DFT results

Task: estimate the DFT-r2SCAN result for H_i in a-In-Zn-O (In:Zn = 1:2) (S3 (156-atom structural model)) (remark: a learned potential made the glass; not checked against measurements).
Answer: mean ΔE over all O sites (reference: most stable form found), charge +1 0.99 eV and energy scatter (1σ) over all O sites, charge +1 0.34 eV

Q: What does RPBE on rescaled rev-vdW-DF2 geometries give for P in place of one N atom 4.8 Å below the N-terminated ε-TaN(10-11) surface (remark: the same calculation in rev-vdW-DF2 missed its lab check on pure metals)?
A: The substitution energy (P taken from gaseous PH3 minus 3/2 H2, N returned to gaseous NH3 minus 3/2 H2) is 2.83 eV.